Computed values

Q: What does DFT (r2SCAN) give for ZrSi6 [C2/m, No. 12]?
A: The density is 3.15 g/cm³, the energy above competing phases is 216 meV/atom, the cohesive energy is 4.88 eV/atom and the states at Fermi level is 0.21 per eV per atom.

Task: estimate the r²SCAN+rVV10 result for Cu3Nb2N3S [P1, No. 1].
Answer: density 6.95 g/cm³, energy above competing phases 87 meV/atom, cohesive energy 5.48 eV/atom and states at Fermi level 0.24 per eV per atom

Q: What does DFT (r2SCAN) give for Ca3AlAs3 [Pnma, No. 62]?
A: The density is 3.60 g/cm³, the energy above competing phases is -32 meV/atom and the cohesive energy is 3.91 eV/atom.

Q: What does r²SCAN+rVV10 give for GeMoO5 [P21/c, No. 14]?
A: The energy of formation is -1.96 eV per atom.

Q: What does HSEsol give for Rb3MgInSn3 [P212121, No. 19]?
A: The volume is 40.8 Å³ per atom.

Task: estimate the r²SCAN+U result for Sr7Cu4Tc6O21 [C2/m, No. 12].
Answer: largest atomic moment 1.48 μB, magnetisation 0.00 T and lead of parallel spins over the best other order -419 meV per magnetic atom

Q: What does r²SCAN+U give for MnPO4 [C2/c]?
A: The volume is 11.0 Å³ per atom.

Q: What does a learned potential, on a structure that the potential relaxed and DFT didn't give for BiMnGaO4 [Pnma, No. 62]?
A: The volume by a learned potential, on a structure that it relaxed and DFT didn't is 13.91 Å³ per atom, the formation energy by a learned potential, on a structure that it relaxed and DFT didn't is -1.797 eV per atom and the energy above rivals by a learned potential, on a structure that it relaxed and DFT didn't is 54 meV per atom.